Ta6NbWC4N4 (Fmm2) by HSE06 hybrid DFT → density of electronic states g(E) within roughly 0.4 eV on either side of the Fermi level 0.348 states/eV per atom
HfTiPd2Ni2Al2 (Pmn2_1, orthorhombic), +2% biaxial strain in the (001) plane by AM05 → density of electronic states g(E) within roughly 0.4 eV on either side of the Fermi level 0.695 states/eV per atom
ordered Sn1.5Si0.5Pb (P3m1, trigonal) by DFT (PBEsol) → density of electronic states g(E) within roughly 0.4 eV on either side of the Fermi level 0.207 states/eV per atom
NbCrMo2C2N2 (P-3m1, trigonal), +3% uniaxial strain along [11-20] by SG4 → density of electronic states g(E) within roughly 0.4 eV on either side of the Fermi level 0.427 states/eV per atom
Sr3MnBi2O9 (P-3m1) by HSEsol → density of electronic states g(E) within roughly 0.4 eV on either side of the Fermi level 0.068 states/eV per atom, spin polarisation of the electronic states near the Fermi level 10.93 %, highest spin magnetic moment among all atomic sites 3.026 μ_B
WTa3Te8 (P-6m2, hexagonal), at 8 GPa by DFT-LDA → density of electronic states g(E) within roughly 0.4 eV on either side of the Fermi level 0.607 states/eV per atom
TaSnSi6C4Ge4 (Amm2, orthorhombic) by DFT (PBEsol) → density of electronic states g(E) within roughly 0.4 eV on either side of the Fermi level 0.296 states/eV per atom
Nb3Co4Ge4 (Immm) by N12 → density of electronic states g(E) within roughly 0.4 eV on either side of the Fermi level 0.716 states/eV per atom